DFT results

* tantalum niobium molybdenum carbide TaNb2MoC2 (P3m1), Zr_Ta defect, 1/4 substitution: TM density of states within about 0.4 eV of the Fermi level 0.408 states/eV per atom
* Sr2Mg2SiGe (P4mm): vdW-DF3-opt1 density of states within about 0.4 eV of the Fermi level 0.158 states/eV per atom
* Sc4P3Te (P63/mmc), Te_i[0] defect, 48-atom host supercell: LAK density of states within about 0.4 eV of the Fermi level 0.290 states/eV per atom
* Zr-Pt-Ga compound Zr2PtGa2 (P4/mbm), Zr_Ga[0] defect, 30-atom host supercell: DFT (PBEsol) density of states within about 0.4 eV of the Fermi level 0.507 states/eV per atom